| Compound | Symmetry | Method | Bulk modulus B [GPa] |
|---|---|---|---|
| Cd2Zn2S3Se | R3m, #160 | Stillinger-Weber (force field) | 71 |
| Sr2Ni3ZnGe4 | P-4m2 | GGA-PBEsol | 93 |